Calculated properties

With DFT (LDA), we obtain for TaSe$_2$H [R3m] a mean electron effective mass of 0.50 electron masses.
With DFT (r2SCAN), we obtain for RbNa$_2$Au$_3$BiSb [R3m] (remark: doubtful) a mean electron effective mass of 0.13 electron masses.
With HISS, we obtain for InAl$_2$P$_2$As [I$\bar{4}$m2] a mean electron effective mass of 0.32 electron masses.
With WC, we obtain for Li$_6$Be$_3$Si$_2$Ge [Imm2] (remark: doubtful: the gap is so narrow that the bands may be inverted) a mean electron effective mass of 0.43 electron masses.